HISS run on self-trapped-hole peroxide center with net charge +2 in amorphous Ga-Zn mixed oxide ([Ga]:[Zn] = 2:1), on atoms up to a few Å from a valence-band-edge O atom initially bound to Ga at 1.85 Å and to Zn at 1.91 and 1.94 Å, Fermi energy at the conduction band edge, with respect to the perfect film (remark: a learned potential made the glass; not checked against measurements, and a related check on crystals missed; one site in one model) finished: formation energy (charge +2) = 6.48 eV